DFT results

Calculations on the (100) Ir5Pt surface (space group Cmmm, #65) (slab thickness = 7.7 Å) with r2SCAN yield a mean distance to the nearest neighbour of 2.637 Å, a distance between the film's outermost nuclei of 5.797 Å and a shortest distance between two atoms of 2.604 Å.